Computed values

When WRh₂Pd₄ (space group C2/m, #12) is calculated with r²SCAN, the reflectance (450 nm) is 70 %, the reflectance (550 nm) is 69 %, the reflectance (633 nm) is 67 % and the reflectance (650 nm) is 67 %.

When Y2AgTe (space group Cmcm) is calculated with r2SCAN+rVV10, the reflectance (450 nm) is 26 %, the reflectance (550 nm) is 30 %, the reflectance (633 nm) is 48 % and the reflectance (650 nm) is 50 %.

When Sr2Ag4ZnIn3 (space group P-4m2) is calculated with r²SCAN, the reflectance (450 nm) is 68 %, the reflectance (550 nm) is 77 %, the reflectance (633 nm) is 76 % and the reflectance (650 nm) is 77 %.

When La₂MgAu₄Sn₃ (space group P-4m2, #115) is calculated with r²SCAN, the reflectance (450 nm) is 50 %, the reflectance (550 nm) is 52 %, the reflectance (633 nm) is 51 % and the reflectance (650 nm) is 51 %.

When Pd2Au2Zn7 (space group C2/m) is calculated with r²SCAN, the reflectance (450 nm) is 64 %, the reflectance (550 nm) is 66 %, the reflectance (633 nm) is 73 % and the reflectance (650 nm) is 74 %.

When Hf₂Mo₃Al₄ (space group Fmmm, #69) is calculated with r²SCAN, the reflectance (450 nm) is 58 %, the reflectance (550 nm) is 55 %, the reflectance (633 nm) is 57 % and the reflectance (650 nm) is 57 %.

When La₅BiSe₄ (space group Immm, #71) is calculated with r2SCAN+rVV10, the reflectance (450 nm) is 22 %, the reflectance (550 nm) is 24 %, the reflectance (633 nm) is 20 % and the reflectance (650 nm) is 19 %.

When SrLa2Pd4As4 (space group Pmmm) is calculated with r²SCAN, the reflectance (450 nm) is 43 %, the reflectance (550 nm) is 41 %, the reflectance (633 nm) is 42 % and the reflectance (650 nm) is 42 %.

We ran r²SCAN on Nb9Pt4Ge (space group I4/mcm) and found that its reflectance (450 nm) is 58 %, its reflectance (550 nm) is 61 %, its reflectance (633 nm) is 63 % and its reflectance (650 nm) is 64 %.

When Sc3Pd2Ag (space group P4/mmm) is calculated with r²SCAN, the reflectance (450 nm) is 23 %, the reflectance (550 nm) is 39 %, the reflectance (633 nm) is 56 % and the reflectance (650 nm) is 59 %.

When Sc2CuSb (space group Amm2) is calculated with r²SCAN, the reflectance (450 nm) is 44 %, the reflectance (550 nm) is 44 %, the reflectance (633 nm) is 40 % and the reflectance (650 nm) is 40 %.

When Sc₈Au₂C₃N₃ (space group P-3m1, #164) is calculated with r²SCAN, the reflectance (450 nm) is 35 %, the reflectance (550 nm) is 47 %, the reflectance (633 nm) is 52 % and the reflectance (650 nm) is 51 %.

When ThNi2 (space group P6/mmm) is calculated with r²SCAN, the reflectance (450 nm) is 58 %, the reflectance (550 nm) is 57 %, the reflectance (633 nm) is 60 % and the reflectance (650 nm) is 61 %.

When Ti₃PtAl₂N (space group Fd-3m, #227) is calculated with r²SCAN, the reflectance (450 nm) is 40 %, the reflectance (550 nm) is 47 %, the reflectance (633 nm) is 56 % and the reflectance (650 nm) is 57 %.

When SrRh₂InGe (space group P4/nmm, #129) is calculated with r²SCAN, the reflectance (450 nm) is 52 %, the reflectance (550 nm) is 54 %, the reflectance (633 nm) is 60 % and the reflectance (650 nm) is 61 %.

We ran r²SCAN on ScTaFe2 (space group Fm-3m) and found that its reflectance (450 nm) is 53 %, its reflectance (550 nm) is 51 %, its reflectance (633 nm) is 52 % and its reflectance (650 nm) is 52 %.

We ran r2SCAN+rVV10 on La₅AsSe₄ (space group I4/mmm, #139) and found that its reflectance (450 nm) is 19 %, its reflectance (550 nm) is 19 %, its reflectance (633 nm) is 17 % and its reflectance (650 nm) is 18 %.

When Sc₂ZrAg₆ (space group C2/m, #12) is calculated with r²SCAN, the reflectance (450 nm) is 48 %, the reflectance (550 nm) is 51 %, the reflectance (633 nm) is 53 % and the reflectance (650 nm) is 53 %.

We ran r²SCAN on MnCo (space group R-3m) and found that its reflectance (450 nm) is 55 %, its reflectance (550 nm) is 56 %, its reflectance (633 nm) is 60 % and its reflectance (650 nm) is 60 %.

When Zr₂Ni₂Ga (space group P4/mbm, #127) is calculated with r²SCAN, the reflectance (450 nm) is 52 %, the reflectance (550 nm) is 54 %, the reflectance (633 nm) is 51 % and the reflectance (650 nm) is 52 %.

When La₂ScRhPd₂Sn₃ (space group Amm2, #38) is calculated with r²SCAN, the reflectance (450 nm) is 51 %, the reflectance (550 nm) is 51 %, the reflectance (633 nm) is 50 % and the reflectance (650 nm) is 49 %.

We ran r²SCAN on Sr₂RuIrSi₂ (space group P-4m2, #115) and found that its reflectance (450 nm) is 33 %, its reflectance (550 nm) is 34 %, its reflectance (633 nm) is 42 % and its reflectance (650 nm) is 44 %.

When Pd₈Ga₂As (space group C2/m, #12) is calculated with r²SCAN, the reflectance (450 nm) is 49 %, the reflectance (550 nm) is 54 %, the reflectance (633 nm) is 55 % and the reflectance (650 nm) is 55 %.

We ran r2SCAN+rVV10 on BaPb2Sb2 (space group R-3m) and found that its reflectance (450 nm) is 58 %, its reflectance (550 nm) is 52 %, its reflectance (633 nm) is 49 % and its reflectance (650 nm) is 48 %.

We ran r²SCAN on FeNi2CuN (space group P4/mmm) and found that its reflectance (450 nm) is 43 %, its reflectance (550 nm) is 45 %, its reflectance (633 nm) is 50 % and its reflectance (650 nm) is 52 %.

When MgIrPt₂ (space group Cmmm, #65) is calculated with r²SCAN, the reflectance (450 nm) is 64 %, the reflectance (550 nm) is 70 %, the reflectance (633 nm) is 69 % and the reflectance (650 nm) is 69 %.

We ran r²SCAN on CaNiCuAs2 (space group I-4m2) and found that its reflectance (450 nm) is 39 %, its reflectance (550 nm) is 45 %, its reflectance (633 nm) is 50 % and its reflectance (650 nm) is 50 %.

We ran r2SCAN+rVV10 on Bi₃S₄ (space group R-3m, #166) and found that its reflectance (450 nm) is 50 %, its reflectance (550 nm) is 40 %, its reflectance (633 nm) is 33 % and its reflectance (650 nm) is 31 %.

We ran r²SCAN on La₂Rh₃Au (space group R-3m, #166) and found that its reflectance (450 nm) is 53 %, its reflectance (550 nm) is 53 %, its reflectance (633 nm) is 60 % and its reflectance (650 nm) is 62 %.

When Y₂Ni₄AuAs₃ (space group P-4m2, #115) is calculated with r²SCAN, the reflectance (450 nm) is 46 %, the reflectance (550 nm) is 48 %, the reflectance (633 nm) is 47 % and the reflectance (650 nm) is 48 %.

When Pa₂O₂Se (space group P-3m1, #164) is calculated with r²SCAN, the reflectance (450 nm) is 39 %, the reflectance (550 nm) is 36 %, the reflectance (633 nm) is 50 % and the reflectance (650 nm) is 51 %.

We ran r²SCAN on NbMnB (space group P-62m) and found that its reflectance (450 nm) is 58 %, its reflectance (550 nm) is 56 %, its reflectance (633 nm) is 62 % and its reflectance (650 nm) is 63 %.